rhombohedral SrAg2Zn intermetallic (R3m, rhombohedral), (11-20) facet, 4.5 Å thick film; DFT-PBEsol; specific surface energy 0.8 J m-2
orthorhombic uranium ruthenium boride URuB4 (010) (Cmmm, orthorhombic), 4.7 Å thick film; r²SCAN+rVV10; specific surface energy 3.2 J m-2